| compound | space group | case | functional | remark | result |
|---|---|---|---|---|---|
| otherwise H-covered Si(111) | - | band of the wag of SiH2 bonded to Cl and Si (one mode per cell) at the reacting site after the step SiH2Cl2(g) → SiH2Cl* + Cl* (at two neighbouring top atoms (bare Si and bare Si)), 1.2 nm² cell | PBEsol | not checked against measurements; the product may have lower forms | infrared intensity (per cell, field normal to the surface) 70 km/mol |
| low quartz (SiO2) | - | (C_O–Li_i) defect complex, total spin moment of 2 μB in the +1 charge state and 1 μB in the 0 charge state, with a metastable structure in the +1 charge state | DD-r²SCAN | the pair isn't bound at some charges; such barriers missed their lab check, and real ones can be far lower | classical capture barrier from the configuration-coordinate curves (hole capture at charge 0) 0.86 eV; Marcus capture barrier (hole capture at charge 0) 0.67 eV |
| bare Ru(0001) surface | - | band of the C-H stretch of CH bonded to two C and Ru (4 modes per cell) at the reacting site before the step C5H5* + H* → CpH (earlier: CpH dissociates at a bond to H), 1.0 nm² surface cell | PBEsol | such values missed their lab check in r2SCAN+rVV10 | harmonic wavenumber (intensity-weighted mean) 3096 cm-1 |
| monoclinic ZrO2 | P21/c, monoclinic | (F_O–Ti_Zr) defect complex, charge 0, spin 1/2, on the O site with 3 Zr at a mean 2.09 Å, about C1 symmetry, nucleus: O with 1 Ti at 2.08 Å and 3 Zr at 2.14 to 2.24 Å, 2.08 Å from the atom with the most spin | DD-PBE0 on HSE06 geometries | the sign means little, as η is near 1 | quadrupole coupling eQVzz/h of ¹⁷O -0.80 MHz |
| a-SiC:H with 42 at.% H (modeled as Si40C44H60) | - | reaction Si-H + HBr → Si-Br + H2 of one molecule with one Si-H bond, attacked Si[1H, 1C, 2Si] on a typical 1.48 Å bond, leaving H[1Si] | r²SCAN+rVV10 | the glass is a bond-switching model; other bonds change too; the molecule is no longer intact at the start; includes a lasting rearrangement of the glass | zero-point correction to the energy of the molecule beside the bond before it reacts (relative to the free gas and the empty glass) 0.08 eV |
| O vacancy near the interface of amorphous Al2O3 on the (001) surface of bixbyite In2O3 | - | at a depth of 3.1 Å in amorphous Al2O3 from interface 2, 3-fold coordinated by Al | HSE06 | one site in one model; one charge is only metastable; not converged with the cell's size; a lower structure may be missing; this method missed its lab check | transition level above valence band of bixbyite In2O3 (+2/+1) 4.73 eV; transition level below conduction band of bixbyite In2O3 (+2/+1) -2.13 eV; transition level above valence band of amorphous Al2O3 (+2/+1) 4.39 eV; transition level below conduction band of amorphous Al2O3 (+2/+1) 1.05 eV; transition level above valence band of bixbyite In2O3 (+2/0) 4.03 eV; transition level below conduction band of bixbyite In2O3 (+2/0) -1.43 eV |
| In impurity at the Sigma 11 (332) symmetric tilt boundary about [1-10] in fcc Cu | - | 1.20 nm² per solute atom | RPBE | only its sign in r2SCAN was checked against measurements | Rice-Wang change in the work of separation per solute atom (negative if embrittling) (solute at its most stable site on either fracture surface) -0.51 eV |
| the aqueous cleavage of the Zn-O bond of Zn(OH)(H2O)2-OSn(OH)3 (a cluster model of an oxide of In, Ga, Zn or Sn, such as IGZO or ITO) by HF2⁻ | - | 3 further explicit waters, etchant at 1 mol/L, a path on which the metal first binds the new group | r²SCAN-D4/SMD//B3LYP-D4 | this method missed its lab check; the metal has fewer neighbors than in many solids, so may react far more easily than its film; the metal may hold too few waters; ωB97M-V's barriers on metals are below measured ones; forms with a further bridge, which can be much lower, were left out | log10 of the Eyring rate per bond in s⁻¹ (25 °C, 1 mol/L of etchant) 6.3 |
| elementary step BH3* ⟶ BH2* + H* on a Rh(111) surface precovered with hexafluoroacetylacetonate at 1.3 nm⁻² | - | 1.57 nm² cell, hfac: hexafluoroacetylacetonate | harmonic transition-state theory on r²SCAN+rVV10//rev-vdW-DF2 | the same calculation in rev-vdW-DF2 missed its lab check on clean surfaces' barriers; the slab's lower magnetic state isn't used | log10 of the forward rate constant in s⁻¹ (200 °C) 12.4; log10 of the forward rate constant in s⁻¹ (300 °C) 12.7; log10 of the forward rate constant in s⁻¹ (400 °C) 12.9; log10 of the backward rate constant in s⁻¹ (300 °C, per site at unit coverages) 11.5 |
| amorphous multicomponent oxide with In, Ga and Zn cations in a mole ratio of 2:1:2 | - | O atom (bonded to 2 In and 1 Ga at 1.87 to 2.09 Å), defect-free, melt-quenched sample 7 | r²SCAN with semicore states | such values missed their lab check; a learned potential made the glass | quadrupole coupling C_Q of ¹⁷O 5.05 MHz |
| S on Si's site with added H near the interface of pseudomorphic Si0.75Ge0.25 on Si(001) | - | distance from interface 1 into the Si: 3.4 Å | HSE06 | one site in one model | net spin moment (charge state +1) 0.00 μB |
| pristine Pt(111) | - | ordered monolayer of the carboxylic acid C12H24O2 (R-COOH → RCOO* + ½ H2, R = undecyl), 5 molecules per square nanometre, with 1 in the computational cell | BEEF-vdW on rev-vdW-DF2 geometries | not checked against measurements | reaction energy per molecule (from the uncoated surface and the gas, negative if favourable) -0.49 eV; work function of the uncoated surface 5.92 eV |
| a-Ni72Al18O10 | - | melt-quenched, aligned starting moments | PBEsol | its elements have begun to separate, so it may depend on the cell's size; a learned potential made the glass | typical distance from O to the nearest O 2.58 Å; typical distance from O to the nearest Al 1.81 Å; typical distance from O to the nearest Ni 2.01 Å; typical distance from Al to the nearest Al 2.97 Å; typical distance from Al to the nearest Ni 2.37 Å; typical distance from Ni to the nearest Ni 2.33 Å |
| Al | Fm-3m, cubic | I_i, ground-state configuration, I kicks out Al and occupies its site, 13 Al neighbours, host Al off lattice sites, μ_I from I2(g) | RPBE on rescaled r²SCAN geometries | not checked against measurements; the small cell strains the interstitial, raising its energy | solution energy (without zero-point energy) 5.83 eV; solution energy (with zero-point energy from r2SCAN) 5.84 eV |
| lone iron atom on a free-standing one-layer 1T-HfS2 membrane with two S vacancies, one in each face and as near each other as possible | - | at the energy maximum along the penetration reaction coordinate | r²SCAN+rVV10 | - | deformation energy of the sheet 0.32 eV |
| sublimation Ga2(C4H11OSi)2(CH2SiMe3)4(s) → Ga2(C4H11OSi)2(CH2SiMe3)4(g) (C4H11OSi has SMILES C[Si](C)(C)C[O-], CH2SiMe3 has SMILES C[Si](C)(C)[CH2-]) | - | molecular crystal in the P-1 structure, primitive cell of 2 formula units | rev-vdW-DF2 | this method missed its lab check on differences between like compounds | change in zero-point energy on sublimation -4.6 kJ/mol |
| cassiterite (SnO2) | - | Os_Sn, total spin moment of 0 μB in the +2 charge state and 1 μB in the +1 charge state, with a metastable structure in the +1 charge state | HISS | a lower electronic state was found; such barriers missed their lab check, and real ones can be far lower | classical capture barrier from the configuration-coordinate curves (electron capture at charge +2) 0.67 eV; Marcus capture barrier (electron capture at charge +2) 0.72 eV; classical capture barrier from the configuration-coordinate curves (hole capture at charge +1) 0.07 eV; Marcus capture barrier (hole capture at charge +1) 0.06 eV |
| bare hexagonal La2O3(0001) surface | - | C atom (bonded to 3 H and C) of intact adsorbed EtSH, adsorbed at an areal density of 0.83/nm² | HSE06 ΔSCF on r²SCAN+rVV10 geometries | not checked against measurements; at best metastable, as a reacted form is lower; a little less sure, as it converged slowly | core-level C 1s binding-energy shift (relative to C bonded to 3 H and C in gaseous EtSH) -0.80 eV |
| amorphous InGaZnO4 | - | In atom (neighbours O at 2.08, 2.12, 2.15 and 2.16 Å; nearest metal Zn at 3.12 Å; 2.91 Å from the defect) with the most spin in its sphere at an O vacancy holding one H (charge 0; as H on metal; the missing O was bonded to 3 In; nearest metals In at 2.0 Å, In at 2.2 Å, In at 2.3 Å, Zn at 3.1 Å and In at 3.1 Å) | r²SCAN | a learned potential made the glass; the structure isn't a minimum in HSE06; it may ionize in a larger cell; this form is never the stable one in HSE06 | net s spin on the atom (in its PAW sphere) 0.079 electrons; net p spin on the atom (in its PAW sphere) 0.063 electrons; net d spin on the atom (in its PAW sphere) 0.008 electrons |
| gas-phase dissociation NbCl5(NCMe)⁻ (in loosely held pieces) → NbCl4(NCMe)⁻ (rearranged) + Cl | - | NCMe: acetonitrile | ωB97M-V//ωB97X-D3(BJ) | not checked against measurements; a ground state's spin is unsure; the ion may have a lower form | dissociation energy at 0 K 3.38 eV |
| monoclinic Ga2O3 | - | (v_Ga–H_i) defect complex, Ga site surrounded by 4 O atoms averaging 1.84 Å away, m_tot(q = 0) = 2 μB, m_tot(q = -1) = 1 μB, q = 0 not in its ground-state configuration | HSE06 | one charge is never the lowest (negative U); the spin is unsure | transition level above valence band (0/-1) 1.06 eV; transition level below conduction band (0/-1) 3.15 eV |
| amorphous In-Ga-Zn oxide (In:Ga:Zn = 2:3:1) | - | Zn atom (neighbours O at 1.92, 1.98, 2.08 and 2.11 Å; nearest metal Zn at 2.87 Å), defect-free, quenched sample 8 | HSE06 ΔSCF on r²SCAN geometries | not checked against measurements; a learned potential made the glass | core-level Zn 2p binding-energy shift (relative to its element's mean in the defect-free film) 0.17 eV |
| gaseous SiH2(nPr) | - | name: dihydrido(propyl)silicon | binary-encounter-Bethe (BEB) theory on G0W0 levels//ωB97X-D3(BJ) | not checked against measurements | electron-impact ionization rate coefficient (Maxwellian electrons, kT = 2 eV) 4.5e-16 m³/s; electron-impact ionization rate coefficient (Maxwellian electrons, kT = 3 eV) 3.2e-15 m³/s; electron-impact ionization rate coefficient (Maxwellian electrons, kT = 5 eV) 2e-14 m³/s; electron-impact ionization rate coefficient (Maxwellian electrons, kT = 10 eV) 9.9e-14 m³/s |
| surface formed when 6.3 F atoms per nm² are added to clean Ge(100) with p(2×2) dimer buckling | - | recoil ejection of F from the surface, momentum imparted along the outward normal to the topmost atom, F, held to the surface by 1 F-Ge bond, 1.28 nm² surface cell at 0 K | r²SCAN molecular dynamics | this method missed its lab check on differences between elements' cohesive energies | threshold recoil energy 5.09 eV; ratio of the threshold recoil energy to the frozen-atom removal energy 1.09 |
| free-standing (001) slab of monoclinic (P21/c) Hf0.5Zr0.5O2 with 6 cation layers | - | 2×1 lateral cell, Hf and Zr alternating plane by plane, bare surfaces, 2 Dy on Hf sites and 1 O vacancy per 53 Å² cell, dopants in the middle layers | r²SCAN+rVV10 | not checked against measurements | mean change on doping in the bond vectors of cation layer 1 (counted from the face with the higher vacuum level before doping) 0.29 Å; mean change on doping in the bond vectors of cation layer 2 (counted from the face with the higher vacuum level before doping) 0.48 Å; mean change on doping in the bond vectors of cation layer 3 (counted from the face with the higher vacuum level before doping) 0.46 Å; mean change on doping in the bond vectors of cation layer 4 (counted from the face with the higher vacuum level before doping) 0.17 Å; mean change on doping in the bond vectors of cation layer 5 (counted from the face with the higher vacuum level before doping) 0.08 Å; mean change on doping in the bond vectors of cation layer 6 (counted from the face with the higher vacuum level before doping) 0.05 Å |
| Al7BN8 | Cm, monoclinic | Re_B, atomically ordered alloy | HSE06 | - | zero phonon line (hole capture at charge 0) 2.87 eV; relaxation energy (hole capture at charge 0) 0.69 eV; mean phonon energy (hole capture at charge 0) 85 meV; lower bound on the Huang Rhys factor (hole capture at charge 0) 8.1; classical barrier to nonradiative capture (hole capture at charge 0) 1.72 eV; emission peak if radiative (hole capture at charge 0) 2.18 eV |
| Ir(111) slab with a p(2×2) array of O adatoms in threefold fcc positions (¼ monolayer) | - | Mo atom (bonded to 5 Cl, and to O of the surface) of intact adsorbed MoCl5, adsorbed at an areal density of 0.98/nm² | r²SCAN on r²SCAN+rVV10 geometries | may be in another magnetic state; at best metastable, as a reacted form is lower; a bond of the surface opens | Bader charge of Mo (ground state) 2.18 e; Bader charge of Mo (with the core hole, counting its charge) 1.77 e; local spin moment of Mo (ground state) 0.01 μB; local spin moment of Mo (with the core hole) 1.35 μB; adsorbate's gain of Bader electrons with the core hole (which overstates the charge transfer) 1.18 |
| the transition state of the gas-phase protolysis SiH3N(CH3)2 + (CH3)2NNH2 → SiH2(N(CH3)2)(NHN(CH3)2) + H2 | - | singlet path | ωB97X-D3(BJ) | - | Si-H distance (breaking bond) 1.87 Å; Si-H Mayer bond order (breaking bond) 0.46; H-N distance (breaking bond) 1.23 Å; H-N Mayer bond order (breaking bond) 0.45; Si-N distance (forming bond) 1.89 Å; Si-N Mayer bond order (forming bond) 0.68 |
| AlMe2(OiPr) adsorbed on W(110), with half a layer of O in threefold hollows (2×1) | - | molecularly adsorbed at 0.88 per nm² | r²SCAN+rVV10 | at best metastable, as a reacted form is lower in r2SCAN+rVV10 | deformation energy of the surface 0.59 eV; deformation energy of the adsorbate 0.87 eV; interaction energy of the deformed adsorbate and surface -3.89 eV; nonlocal dispersion term of the adsorption energy -0.71 eV |
| one Sc atom on free-standing monolayer h-BN with a 21.8° tilt boundary of pentagons and heptagons, with N-N bonds | - | where it lands from above, in a periodic sheet of 96 atoms | HSE06+rVV10 on r²SCAN+rVV10 geometries | the cell has a second, opposite boundary | highest filled level relative to the vacuum (on the atom's side) -3.42 eV; lowest empty level relative to the vacuum (on the atom's side) -1.92 eV |
| α-Al2O3 | R-3c, rhombohedral | Ta_i, charge +2, spin 1/2, about Ci symmetry, nucleus: Ta with 6 O at 2.08 to 2.11 Å and 2 Al at 2.33 Å, part of the defect and with the most spin | HSE06 | this charge is never the stable one | net spin on the atom (in its Voronoi cell) 0.679 electrons; net s spin on the atom (in its PAW sphere) 0.071 electrons; net d spin on the atom (in its PAW sphere) 0.692 electrons; net f spin on the atom (in its PAW sphere) 0.001 electrons |
| monoclinic HfO2 | - | (Si_Hf–N_i) defect complex, charge +2, spin 1/2, about C1 symmetry, nucleus: N with 2 O at 1.30 to 1.32 Å and 1 Si at 1.78 Å, part of the defect and with the most spin | PBEsol on HSE06 geometries | - | isotropic ¹⁴N hyperfine coupling a 21.9 MHz; axial ¹⁴N hyperfine coupling b (A∥ = a + 2b) 32.4 MHz; quadrupole coupling eQVzz/h of ¹⁴N 4.87 MHz; net spin on the atom (in its Voronoi cell) 0.517 electrons |